DFT results

We ran r2SCAN+U on Fe2CrTcO6 (P1) and found that its density is 5.70 g/cm^3.
When orthorhombic ClLu$_{3}$O$_{4}$ (Cmcm, No. 63) is calculated with r²SCAN, the density is 8.06 g/cm^3, the energy above the lowest-energy combination of other phases is 32 meV per atom and the cohesive energy is 6.81 eV/atom.
We ran r2SCAN+D3 on monoclinic KSb (P2$_{1}$/c, No. 14) and found that its density is 3.58 g/cm^3 and its energy above the lowest-energy combination of other phases is -43 meV per atom. As measured, it has a density of 3.52 g/cm³ (X-ray).
When orthorhombic AsVZr (Pnma, No. 62) is calculated with GGA-PBE, the density is 7.22 g/cm^3, the energy above the lowest-energy combination of other phases is -65 meV per atom, the cohesive energy is 5.71 eV/atom and the total density of states (TDOS) at E$_{F}$ is 0.55 per eV per atom.
We ran r²SCAN on tetragonal BBiF$_{6}$ (P-42m, No. 111) and found that its density is 4.34 g/cm^3 and its cohesive energy is 4.50 eV/atom.
When hexagonal BeKP (P-6m2, No. 187) is calculated with r²SCAN, the density is 2.11 g/cm^3, the energy above the lowest-energy combination of other phases is 36 meV per atom and the cohesive energy is 3.24 eV/atom.
When cubic Ag$_{3}$O$_{4}$S (Fm-3m, No. 225) is calculated with r2SCAN+D4, the density is 6.42 g/cm^3 and the energy above the lowest-energy combination of other phases is -40 meV per atom.
When cubic HgNTi$_{3}$ (Pm-3m, No. 221) is calculated with GGA-PBEsol, the density is 8.45 g/cm^3 and the total density of states (TDOS) at E$_{F}$ is 0.91 per eV per atom.
We ran r²SCAN on trigonal FeO$_{8}$Se$_{2}$Tl (P321, No. 150) and found that its density is 4.79 g/cm^3 and its cohesive energy is 3.78 eV/atom.
When orthorhombic Br$_{3}$LaO$_{3}$Y$_{2}$ (Pmmn, No. 59) is calculated with r²SCAN, the density is 5.12 g/cm^3 and the cohesive energy is 5.98 eV/atom.
We ran r2SCAN+rVV10 on rhombohedral Bi$_{4}$S$_{3}$ (R3m, No. 160) and found that its density is 7.12 g/cm^3, its energy above the lowest-energy combination of other phases is 192 meV per atom and its cohesive energy is 2.91 eV/atom. Experiment gives Bi4S3 (ikunolite, R-3m) a density of 7.97 g/cm³.
When Mn8Ir2Pt7Ga2 (I4mm) is calculated with r²SCAN, the density is 13.55 g/cm^3, the energy above the lowest-energy combination of other phases is 57 meV per atom, the cohesive energy is 5.14 eV/atom and the total density of states (TDOS) at E$_{F}$ is 0.19 per eV per atom.